Calculated properties

A Zn atom (bonded to 4 O; 3.63 Å from the defect) at interstitial H (charge -1; as a hydroxyl; nearest metals Ga at 2.5 Å, Zn at 2.8 Å, In at 2.9 Å, Ga at 3.0 Å and Zn at 3.3 Å) in amorphous In-Ga-Zn oxide (In:Ga:Zn = 1:1:2) was studied in LAK on r2SCAN geometries (remark: such values missed their lab check; a learned potential made the glass; metals trap two of the electrons, and in HSE06 such forms are almost never as stable as charge +1; includes a lasting rearrangement of the glass), where its ⁶⁷Zn NMR quadrupolar coupling parameter C_Q equals 27.0 MHz.
Within optB88-vdW//r2SCAN+rVV10, the reaction Si-H* + SiHCl3 → Si-Cl* + SiH2Cl2 on Si(100)-(2×1):H with one H per dimer atom (in-plane cell area 1.18 nm²) (remark: r2SCAN+rVV10 missed its lab check on barriers) is found to have an activation barrier from the adsorbed state of 1.48 eV and an energy of the transition state with respect to the separated reactants of 1.06 eV.
Within PBE0-D3(BJ)//ωB97X-D3(BJ), the gas-phase ion-pair formation e⁻ + ZnCl(O2CH) → ZnCl⁻ + O2CH⁺ (rearranged) + e⁻ (remark: not checked against measurements) is found to have a thermochemical onset at 0 K of 9.79 eV.
Within ωB97X-D3(BJ), the transition state of the gas-phase reaction Ru(cymene) + Si(NH2)4 → RuH(NHSi(NH2)3)(cymene) (singlet path; second reactant: a molecular model of an amino group; surface modeled: silicon nitride; cymene: p-cymene) (remark: another of the model's groups binds in the highest saddle, which may lie too low) is found to have a magnitude of the imaginary wavenumber of 1218 1/cm, a Ru–Si distance for the extra bond between the two reactants of 2.70 Å, a bond order (Mayer) of the additional Ru···Si bonding interaction between the reactants of 0.13, a Ru–N distance for the extra bond between the two reactants of 2.19 Å, a bond order (Mayer) of the additional Ru···N bonding interaction between the reactants of 0.43 and a Σq_Hirshfeld (atoms of reactant 1) of 0.06 e.
Al-doped rutile TiO2 with 2 Al replacing Ti and 2 interstitial H per 8 formula units (most stable configuration found, cell and ions fully relaxed, P1 symmetry, ideal rutile axes (a ≤ b)) was studied in r2SCAN+rVV10 (remark: not checked against measurements; undoped rutile TiO2 comes out much too soft; includes local shifts around the defects), where its mean Ti polar displacement along the a axis equals 0.031 Å, its mean polar off-centring of titanium along the b axis equals 0.015 Å, its mean Ti polar displacement along the c axis equals 0.033 Å and its ionic polarization P_ion (nominal charges) equals 6.2 μC/cm².
Ni migration by the vacancy mechanism in Mo2C in Pbcn (on Mo's site, paired with a vacancy of Mo, axes a < c < b) was studied in r²SCAN, where its QTAIM (Bader) net atomic charge of Ni at the saddle point equals 0.18 e, its local magnetic moment on Ni in the transition state equals 0.0 μ_B, its relaxation volume ΔV_rel at the transition state equals -9.8 Å3, its shortest Ni–C separation in the transition-state geometry equals 1.90 Å and its shortest Ni–Mo separation in the transition-state geometry equals 2.47 Å.
the eighth transition state in the aqueous cleavage of the Si-N bond of Si(NH2)2F-NHSiH3 (a cluster model of silicon nitride) by water (helped by H3PO4) (3 further explicit waters, etchant at 1 mol/L, associative path; at this point: Si-N breaks) was studied in ωB97M-V/SMD//B3LYP-D4, where its Wiberg bond index of the Si–N bond to the leaving group equals 0.07, its intrinsic atomic orbital (IAO) charge on the Si center equals 1.88 e and its charge of the departing N atom in the intrinsic atomic orbital basis equals -1.01 e.
Within PBEsol ΔSCF on r2SCAN+rVV10 geometries, a surface O atom (bonded to 3 Al, and to Al of the adsorbate; 0.2 Å below the adsorbate-free surface's top heavy atom; one of 3 alike) beside intact adsorbed AlMe2(OiPr) on bare α-Al2O3(0001) (coverage 0.73 per nm²) (remark: its lab check passed, but had no case like this; at best metastable, as a reacted form is lower) is found to have an O 1s core-level binding energy (CLBE, from the surface's pre-adsorption vacuum level, aligned to one measured peak) of 536.30 eV and a ΔBE(O 1s) vs. the substrate peak of 0.84 eV.
Within ωB97M-V//ωB97X-D3(BJ), the reaction SiClBr2I⁺(g) → SiBr2I(g) + Cl⁺(g) (remark: not checked against measurements) is found to have a dissociation energy (T = 0 K) of 7.76 eV.
Within r2SCAN+rVV10//rev-vdW-DF2, the reaction 7 Al(CH3CH(CH2)CH3)3(g) + TiBr4(g) → Al3Ti(s) + 4 Al(CH3CH(CH2)CH3)2Br(g) + 13 CH3C(CH2)CH3(g) + 13/2 H2(g) (remark: this method missed its lab check, putting depositions too far uphill) is found to have an electronic energy of reaction of 8.57 eV, a Gibbs free energy change at 200 °C for gaseous reactants and products each at 1 bar of -4.31 eV, a Gibbs free energy change at 300 °C for gaseous reactants and products each at 1 bar of -6.60 eV and a Gibbs free energy change at 400 °C for gaseous reactants and products each at 1 bar of -8.91 eV.
Within harmonic transition-state theory on RPBE//rev-vdW-DF2, Cl atom transfer from adsorbed SiBr2Cl2 to the Si-terminated Mo5Si3(110) surface, leaving SiBr2Cl* is found to have a log10 of the reverse rate coefficient in s⁻¹ per surface site at 300 °C, for unit coverages of the reacting species of -2.2 and a log10 of the reaction probability per gas-surface collision at 300 °C of -13.8.
Within PBEsol on rescaled r2SCAN geometries, Si2 V1 in P6222, No. 180 (remark: not checked against measurements) is found to have an area-normalized bulk ballistic conductance G_bal/A along [11-20] at 300 K of 0.430 ×10¹⁵ S/m².
Within LAK on r2SCAN geometries, an H atom (of a hydroxyl; nearest O at 0.985 and 1.85 Å; its O has In at 2.13 Å (which has 6 O), In at 2.16 Å (5 O), Ga at 2.28 Å (6 O)) at interstitial H (charge +1; as a hydroxyl; nearest metals In at 2.6 Å, Ga at 2.8 Å, In at 2.8 Å, Ga at 3.0 Å and Ga at 3.0 Å) in amorphous In-Ga mixed oxide with a molar In-to-Ga ratio of 1:1 (remark: such values missed their lab check, which had only other elements; a learned potential made the glass) is found to have a nuclear quadrupole coupling constant C_Q of ²H of 0.230 MHz and an asymmetry parameter of the nuclear quadrupole interaction of 0.03.
the aqueous cleavage of the Si-O bond of Si(NH2)3-OSiH3 (a cluster model of silicon oxynitride) by acid hydrolysis with H3O⁺ (3 further explicit waters, etchant at 1 mol/L, associative path) was studied in r2SCAN-D4/SMD//B3LYP-D4 (remark: this method missed its lab check; the change with temperature is unreliable; probably overstates the barrier, as another protonated group would leave first), where its log10(k_Eyring/s⁻¹) per bond at 80 °C with 1 mol/L etchant equals -2.4 and its log10(k_Eyring/s⁻¹) per bond at 160 °C with 1 mol/L etchant equals 0.2.
Within harmonic transition-state theory on r2SCAN+rVV10//rev-vdW-DF2, the reaction Rh(Me-amd)* + H* → Rh* + HMe-amd* on Si-terminated MnP-type RhSi(011) (axes b < a < c) (HMe-amd: N,N'-dimethylacetamidine, Me-amd: N,N'-dimethylacetamidinate) (remark: the same calculation in rev-vdW-DF2 missed its lab check on barriers; the saddle is only one stage's, and another may be higher; DFT didn't follow the whole path) is found to have a log10 of the forward rate constant in s⁻¹ at 200 °C, per site at unit coverages of 3.8, a log10 of the forward rate constant in s⁻¹ at 300 °C, per site at unit coverages of 5.4, a log10 of the forward rate constant in s⁻¹ at 400 °C, per site at unit coverages of 6.5 and a log10 of the reverse rate coefficient in s⁻¹ per surface site at 300 °C, for unit coverages of the reacting species of 10.2.
Al self-diffusion along the Σ5 (210)[001] symmetric tilt grain boundary in fcc Al was studied in r²SCAN (remark: this method missed its lab check), where its Al monovacancy formation energy equals 0.44 eV and its energy of formation of an Al self-interstitial equals 0.32 eV.
Within optB88-vdW//rev-vdW-DF2, atomic Si overlayer on CoSi2(111), Si-terminated surface (slab cell with a surface area of 1.12 nm²) (remark: not checked against measurements; lies above a mixture of thinner and denser layers in rev-vdW-DF2) is found to have an adlayer formation energy per adsorbate at 2.7/nm², with gaseous SiH4 and H2 as reference states of -0.01 eV, an adlayer formation energy per adsorbate at 5.4/nm², with gaseous SiH4 and H2 as reference states of 0.03 eV, an adlayer formation energy per adsorbate at 8.1/nm², with gaseous SiH4 and H2 as reference states of -0.05 eV, an adlayer formation energy per adsorbate at 10.8/nm², with gaseous SiH4 and H2 as reference states of -0.10 eV and an adlayer formation energy per adsorbate at 13.5/nm², with gaseous SiH4 and H2 as reference states of -0.15 eV.
Within rev-vdW-DF2, the WSe2/In2S3 heterobilayer with polar α-In2Se3-type In2S3 (30°-twisted 2×2-on-√3×√3 heterostructure, misfit strain in the polar layer, its octahedral side in contact, its dipole directed away from WSe2) (remark: not checked against measurements; rough, as the gap is nearly or fully closed) is found to have an interlayer BE of 16.67 meV/Å^2 and a vertical separation between the closest atomic planes of neighboring layers of 3.330 Å.
Within PBE0-D3(BJ)/SMD//B3LYP-D4 with no outer waters, the aqueous conversion of [Zr(C2F3O2)(OH)3(H2O)2] (distorted octahedral, singlet, ligand bound by 1 carboxyl O) to [Zr(C2F3O2)(OH)3(H2O)3] (pentagonal bipyramidal, singlet, ligand bound by 1 carboxyl O) (balanced by liquid water; ligand, in any protonation state: trifluoroacetate) (remark: not checked against measurements) is found to have a standard ΔG at 25 °C of 44.4 kJ/mol.
Within r2SCAN-D4//PBE0-D3(BJ), the gas-phase reaction TeHBr → Te + HBr (remark: not checked against measurements; spin-orbit coupling is treated only roughly) is found to have a reaction enthalpy at 298 K of 117.3 kJ/mol.
an O vacancy with 2 N in place of 2 O beside it near the interface of amorphous Al2O3 on bixbyite In2O3(001) (0.1 Å into the amorphous Al2O3 from interface 1) was studied in HSE06 (remark: one site in one model; shallow levels aren't counted; includes a wider rearrangement of the stack), where its most stable charge state for EF at the bixbyite In2O3 VBM equals 3 e and its most stable charge state for EF at the bixbyite In2O3 CBM equals 0.00 e.
dissociation of adsorbed SiHCl into adsorbed SiCl and an adsorbed H atom on Ni-terminated δ-Ni2Si(100) (axes b < a < c) was studied in optB88-vdW//rev-vdW-DF2 (remark: not checked against measurements), where its reaction energy at infinite separation of the adsorbed species equals 0.12 eV.
Within GGA-PBEsol, Li-Hf co-doped wurtzite GaN with 12.5% Li and 25% Hf on the cation sites (zero pressure, one Ga30Hf12Li6N48 SQS) (remark: not checked against measurements) is found to have a longitudinal wave velocity along the c axis at constant electric displacement of 5.34 km s⁻¹.
Within r²SCAN, a Ga atom (bonded to 4 O; 2.28 Å from the defect) at interstitial H (charge -1; as a hydroxyl; nearest metals Ga at 2.3 Å, Ga at 2.5 Å, Ga at 2.6 Å, Zn at 3.1 Å and Zn at 3.1 Å) in amorphous Ga-Zn mixed oxide with a molar Ga-to-Zn ratio of 1:2 (remark: not checked against measurements; a learned potential made the glass; metals trap two of the electrons, and in HSE06 such forms are almost never as stable as charge +1; without the cell's charged background, about 0.2 eV higher per unit of positive charge; with the core hole its sign may differ) is found to have a ΔEB(Ga 1s, initial state) with respect to the pristine-film Ga average of 0.40 eV and an initial-state ΔBE(Ga 1s) vs. the same atom without the defect of 0.07 eV.
N_Si in NbSi2(10-12) (Si termination, depth 0.4 Å) (N displaced from the lattice site after relaxation) was studied in BEEF-vdW on rescaled rev-vdW-DF2 geometries (remark: the same calculation in rev-vdW-DF2 missed its lab check on pure metals), where its substitutional impurity formation energy (μ_N set by gaseous NH3 minus 3/2 H2, μ_Si by bulk solid Si) equals 1.09 eV and its energy change on moving the impurity to this site from an equivalent site 4.1 Å below the surface equals -2.19 eV.
Within a collision-limit estimate on r2SCAN-D4//PBE0-D3(BJ), the gas-phase reaction Si(vinyl)Cl3 → SiCl3 + vinyl (remark: not checked against measurements) is found to have an upper bound on log10(k∞/s⁻¹) at 200 °C of -23.2, an upper bound on log10(k∞/s⁻¹) at 300 °C of -15.8 and an upper bound on log10(k∞/s⁻¹) at 400 °C of -10.6.
Within r²SCAN, an O atom (bonded to 1 In, 1 Ga and 1 Zn; 3.40 Å from the defect) at an O vacancy holding two H (charge +2; as one H on metal and a hydroxyl; the missing O was bonded to 2 In and 1 Ga; nearest metals Ga at 1.8 Å, In at 2.4 Å, Zn at 2.9 Å, In at 3.0 Å and In at 3.7 Å) in amorphous InGaZnO4 (cooled at 270 K/ps) (remark: not checked against measurements; a learned potential made the glass; without the cell's charged background, about 0.2 eV higher per unit of positive charge; with the core hole its sign may differ) is found to have a ΔEB(O 1s, initial state) with respect to the pristine-film O average of 0.08 eV and an initial-state ΔBE(O 1s) vs. the same atom without the defect of 0.05 eV.
a regular Si-O bond near the interface of HfO2/SiO2 on Si0.75Ge0.25(001) strained to Si (0.5 Å into the amorphous SiO2 from interface 1, the upper (001) face of Si0.75Ge0.25 against SiO2, total charge 0, reaction: Si-O + HF → Si-F + H-O) was studied in r²SCAN (remark: one path at one site in one model; not checked against measurements), where its formation energy of the initial state from the neutral site and gas-phase HF equals -0.22 eV, its apparent reaction barrier measured from the isolated neutral site and gaseous HF equals 0.75 eV and its energy of the reaction-path end point relative to the neutral site and HF at infinite separation equals -0.04 eV.
dissociative ionization of gaseous Sn(SiH3)2 to Sn(SiH3)⁺ + SiH3 + 2e⁻ by electron impact was studied in r2SCAN-D4//ωB97X-D3(BJ) (remark: not checked against measurements), where its thermochemical onset at 0 K equals 9.35 eV.
Al-doped monoclinic Hf0.5Zr0.5O2 (P21/c) with Al on 12.5% of cation sites and charge-compensating vacancies on 3.12% of O sites (Hf14Zr14Al4O62 SQS supercell, one configuration, matched to the polar phase's (001) plane at +2% biaxial strain, own lowest-energy orientation) was studied in r2SCAN+rVV10, where its effective coordination of O atoms equals 3.2 and its average first-shell bond length of O equals 2.087 Å.
V_O–F complex near the a-HfO2/a-InGa3Zn2O8 interface (within non-crystalline InGa3Zn2O8, 1.4 Å from interface no. 1) was studied in HSE06 (remark: one site in one model; includes a wider rearrangement of the stack; a lower structure may be missing; not checked against measurements), where its binding energy (positive if bound) relative to interstitial F 5.4 Å into the amorphous InGa3Zn2O8, Fermi level at the VBM of amorphous InGa3Zn2O8 equals -2.69 eV, its binding energy versus interstitial F 5.4 Å into amorphous InGa3Zn2O8, positive if bound, EF at the center of the a-InGa3Zn2O8 band gap equals 0.17 eV and its E_bind (> 0 if bound) relative to interstitial F 5.4 Å into amorphous InGa3Zn2O8, EF at CBM (a-InGa3Zn2O8) equals 0.71 eV.
Within r²SCAN, a Zn atom (neighbours O at 1.95, 1.96, 1.98 and 2.12 Å; nearest metal Zn at 2.75 Å; 2.27 Å from the defect) at an O vacancy (charge +1; the missing O was bonded to 1 Ga and 3 Zn; nearest metals Ga at 1.8 Å, Zn at 2.3 Å, Zn at 2.3 Å, Zn at 2.4 Å and Zn at 3.5 Å) in amorphous Ga-Zn oxide (Ga:Zn = 1:5) (remark: a learned potential made the glass; this form is never the stable one in HSE06) is found to have an integrated s spin density within the atom's PAW sphere of -0.001 electrons, a p spin population ρp inside the atom's PAW sphere of 0.001 electrons and a local d spin magnetization in the PAW sphere of 0.008 electrons.